Computed values

revTPSS gives ordered Mo0.75W0.25N in P-6m2 (-1.6% strain applied along the [11-20] axis) a calculated band gap of 0.00 eV.

HSE06 predicts that LaCu2Si3 in P6/mmm has a calculated band gap of 0.00 eV.

In experiments on unstrained Cu3N (phase not stated), the optical gap is 1.48 eV (powder, direct gap, Cu second phase present). HSE12 predicts that Cu3N in P6322 (on the lattice of Ni3N) has a calculated band gap of 0.00 eV.

HSE06 gives ordered Sn0.5Si0.5S2 in I-4 (lattice fixed to that of GeSiS4) a calculated band gap of 3.24 eV.

HSE06 gives ZnHg4Se5 in I-4 a calculated band gap of 0.24 eV.

HSE06 gives L12 TiIr3 (pressurized to 10 GPa) a calculated band gap of 0.00 eV.

HSE06 gives GaAl2As3 in Imm2 a calculated band gap of 2.11 eV.

r²SCAN predicts that AuCd2AlSe4 in I-42m has a calculated band gap of 0.68 eV.

r²SCAN predicts that Ba2In6BiSb in Amm2 has a calculated band gap of 0.00 eV.

DD-RSH-CAM gives ordered In0.25Al0.75Sb0.25As0.75 in P3m1 ((10-10) plane strained biaxially by -3%) a calculated band gap of 0.99 eV.

HSE06 predicts that Cs2KNaOAt2 in Immm has a calculated band gap of 2.42 eV.

HSE06 predicts that La4Ti4SiGeO18 in Cm has a calculated band gap of 4.37 eV.